| Compound | Space group | System | Theory | Specific surface energy [J m⁻²] |
|---|---|---|---|---|
| (11-20) K2Hg2AsSb surface | P3m1 | 4.7 Å thin film | r2SCAN+D4 | 0.36 |
| RbHS | P21/m | (010) surface, 10.1 Å film | DFT-r2SCAN | 0.22 |